Computed values

When h-BN (-4.5% (0001) biaxial strain, out-of-plane dimension fixed) is calculated with rev-vdW-DF2 (remark: doubtful), the hole eff. mass (directional harmonic avg.) is 0.948 mₑ.